DFT results

| Formula | Symmetry | System | Functional | Remark | Effective mass of electrons [mₑ] |
|---|---|---|---|---|---|
| HgZnSSe | P63mc | - | hybrid DFT (HSE06) | - | 0.10 |
| hexagonal molybdenum ditelluride | - | +1.5% biaxial strain parallel to (11-20) | SCAN | doubtful | 0.54 |